First-principles data

- Zr6AlAs2 (space group P-62m), (10-10) facet, slab thickness = 6.3 Å: GGA-PBEsol density of states within about 0.2 eV of the Fermi level 1.425 states/eV per atom
- W2MoAl (space group Ama2), vanadium on the Mo site, site fraction 1/8: HSE density of states within about 0.4 eV of the Fermi level 0.309 states/eV per atom
- VW2GeSi5 (space group I4mm), (110) facet, slab thickness = 6.8 Å: r2SCAN+SOC work function 4.27 eV
- HfFeGe (space group P4/nmm): LDA density of states within about 0.2 eV of the Fermi level 0.501 states/eV per atom
- MnZnF4 (space group P2_1/c): MACE-MPA-0 (machine-learned potential) (remark: not the ground state) lowest optical phonon at the zone centre (negative if imaginary) 83.30 cm⁻¹
- PdPt3Te8 (space group R-3): r²SCAN Poisson's ratio (Hill average) 0.353, longitudinal speed of sound in a polycrystal 3.719 km/s, transverse speed of sound in a polycrystal 1.771 km/s, elastic Debye temperature 204.1 K
- YAuCuIn (space group F-43m), (110) facet, slab thickness = 4.8 Å: HSE (remark: doubtful: it includes the strain energy of another functional's geometry) surface energy 1.09 J/m2
- ordered In0.125Ga0.25Al0.625P (space group Pm), Zn on the Al site (Zn_{Al}) (site 3 of 5), site fraction 1/10: r²SCAN lattice constant a 6.425 Å, lattice constant b 3.858 Å, lattice constant c 13.57 Å, mean distance from the doped site to its 4 nearest neighbours 2.361 Å, change in volume per atom -0.271 %
- Sc2CoAl4Ge2 (space group I4/mmm): HSE density of states within about 0.4 eV of the Fermi level 0.227 states/eV per atom
- TbCuSb2 (space group P4/nmm), (101) facet, slab thickness = 7.8 Å: GGA-PBEsol work function 4.48 eV
- KSnBr3 (space group Cmcm), neutral Sn-on-Br antisite (Sn_{Br}) (next to 2 Sn), cell size N_atoms = 30: GGA-PBEsol (remark: doubtful) net spin moment of the cell 0.500 μB, largest spin moment on one atom 0.116 μB
- Ca2LaIn9 (space group P4/mmm), Zn on the In site (Zn_{In}) (site 4 of 4), site fraction 1/18: HSE (remark: doubtful: it includes the strain energy of another functional's geometry) substitution energy 0.43 eV
- SrMgHfPt2 (space group I-4m2), (100) facet, slab thickness = 8.7 Å: r2SCAN+SOC work function 3.35 eV
- HfTaS2Se2, Sb on the Hf site (Sb_{Hf}) in a sheet, site fraction 1/6: HSE (remark: doubtful: a missing or small moment may come from starting with too little spin, or none) calculated gap between filled and empty levels 0.000 eV
- CsMo3S3 (space group P6_3/m), (0001) facet, slab thickness = 8.8 Å: GGA-PBEsol surface energy 0.99 J/m2
- ZrPdSb (space group Pnma), (001) facet, slab thickness = 11.9 Å: HSE work function 3.72 eV
- La2WO6 (space group P2_1/c): HSE lattice constant a 5.640 Å, lattice constant b 6.103 Å, lattice constant c 9.487 Å
- Pt4Ni3Sn (space group I4/mmm): SevenNet-0 (machine-learned potential) energy of formation -0.17 eV/atom
- MgRh2Si (space group Fm-3m), (110) surface, 6.3 Å film: GGA-PBEsol density of states within about 0.2 eV of the Fermi level 0.499 states/eV per atom
- Ta5Rh (space group P4/mmm), (110) surface, 6.9 Å film: r2SCAN+D3(BJ)-ATM calculated band gap 0.00 eV
- ZrV2Te6 (space group C2/m), sheet, 1 layer: r2SCAN+D3(BJ) work function 5.25 eV
- IrB (space group Pnma): LDA (remark: doubtful: it includes the strain energy of another functional's geometry) energy of formation -0.26 eV/atom
- Pd5Zn2Al (space group I4/mmm), (100) surface, 8.0 Å film: GGA-PBEsol surface energy 1.68 J/m2
- Sc3AgAu2Al3 (space group P31c): PET-OMAD-S (machine-learned potential) elastic Debye temperature 299.9 K
- InAuAs2 (space group C2/m), (010) facet, slab thickness = 7.4 Å: GGA-PBEsol surface energy 0.70 J/m2
- SrCu3Ge2 (space group C2/m), (110) facet, slab thickness = 11.6 Å: WC work function 3.09 eV
- Ru3Pt4NiAl4 (space group Cm): r²SCAN density of states within about 0.4 eV of the Fermi level 0.686 states/eV per atom
- Ru2CoNiAl4 (space group Cmmm): HSE density of states within about 0.4 eV of the Fermi level 0.201 states/eV per atom
- BiNbO4 (space group I4_1/a), (101) facet, slab thickness = 9.6 Å: HSE ionization energy 6.69 eV
- Ba2PdAu3Zn4 (space group P-4m2), neutral Au vacancy (V_{Au}) (5-fold site), cell size N_atoms = 30: BEEF-vdW density of states within about 0.4 eV of the Fermi level 0.446 states/eV per atom
- Ba2AgAu4Sb3 (space group C222), Zn on the Au site (Zn_{Au}) (site 3 of 3), site fraction 1/12: r²SCAN substitution energy 0.45 eV
- ScWN3 (space group P2_1/m): GGA-PBEsol energy of formation -1.05 eV/atom